Computed values

Compound, Symmetry, Case, Theory, Remark, Result
RaThN2, P63/mmc, -, r2SCAN, -, calculated bandgap 0.71 eV
ZrICl, C2/m, -, "r²SCAN, averaged at 300 K", -, average hole effective mass 1.32 m₀
tetragonal NaTlBr4, "I-42m, #121", -, r²SCAN+rVV10, -, net magnetization 0.00 μ_B/atom
RbNaHfO3, Cmcm, -, derived from HSE06 and from the Bethe-Salpeter equation (on r²SCAN's bands), -, "E_g,dir,min(HSE06) − E_b(S_1 exciton) 4.65 eV"
Tc2O5F4, P-1, -, r²SCAN+rVV10, -, calculated bandgap 2.76 eV
orthorhombic CsKAg, "Cmcm, #63", -, r2SCAN, -, formation energy 0.13 eV per atom
MgAl2B6, P6/mmm, -, r2SCAN, -, density 3.04 g/cm^3; E_hull (compound itself excluded from the hull) 7 meV atom⁻¹; cohesive energy E_c 5.25 eV per atom; DOS(E_F) 0.09 per eV per atom
CaZn2Al3, P6/mmm, -, r2SCAN, -, formation energy -0.22 eV per atom
rhombohedral PbPdF6, "R-3, #148", -, r2SCAN, -, formation energy -1.92 eV per atom
tetragonal Li2GaAlTe4, "I-4, #82", -, r2SCAN, -, net magnetization 0.00 μ_B/atom
antiperovskite CoNi3N, -, -, r2SCAN, -, formation energy 0.08 eV per atom
rhombohedral KGeCl3 (potassium germanium trichloride), "R3c, #161", -, r2SCAN, -, cell volume per atom 31.7 Å³/atom
orthorhombic K2SrMgI4Br2, "Cmc2_1, #36", -, r2SCAN, -, calculated bandgap 4.41 eV
monoclinic La2NI3, "C2/c, #15", -, r2SCAN, -, cell volume per atom 33.1 Å³/atom
cubic Pa3Te, "Pm-3m, #221", -, r2SCAN, -, cell volume per atom 23.9 Å³/atom
orthorhombic GeSe (germanium monoselenide), "Cmcm, #63", "gap: own, wavelength: 589, thickness: 500", "PBE with spin-orbit coupling, by independent particles and with the shift to r²SCAN+rVV10's gap", -, ε_∞ (IPA+SOC) 29.64
orthorhombic LiCl3, "Pnma, #62", -, "a learned potential, harmonic, on a structure that the potential relaxed and DFT didn't", -, "minimum optical mode frequency at Γ from a machine-learning force field (MLFF, imaginary modes negative) -30 cm⁻¹; MLIP highest zone-center phonon frequency without the non-analytical correction 547 cm⁻¹; minimum phonon frequency over cell-doubling q-points with a machine-learned interatomic potential (negative values denote imaginary frequencies) -27 cm⁻¹; largest imaginary phonon frequency from a machine-learning potential (given as negative, 0 if none) -30 cm⁻¹; phonon ω_max (MLIP) 548 cm⁻¹"
orthorhombic Li3MnCuAs2, "Pnma, #62", -, r2SCAN, -, net magnetization 0.00 μ_B/atom
tetragonal Cs2Hf2TaF15, "P4/m, #83", -, r2SCAN, -, net magnetization 0.00 μ_B/atom
rhombohedral RbBr2Cl, "R3m, #160", -, "r²SCAN+rVV10 with independent particles and HSE06's gap, at long wavelengths", -, zero-frequency birefringence at the independent-particle level 0.913; static refractive index in the independent-particle approximation 2.00
monoclinic NH4Na2I3, "Cm, #8", -, r²SCAN+rVV10, -, density 3.29 g/cm^3; E_hull (compound itself excluded from the hull) 24 meV atom⁻¹; cohesive energy E_c 2.94 eV per atom
Sr2Al2SnSi, Imm2, -, r2SCAN, -, formation energy -0.47 eV per atom
trigonal LiTlMg2Te3, "P3m1, #156", -, "G0W0@r²SCAN, before the exciton", -, "calculated E_g (G0W0, no excitonic correction) 2.81 eV"
orthorhombic NaDyTi2O6, "Pmc2_1, #26", -, HSE06, 4f levels left out, calculated bandgap 4.52 eV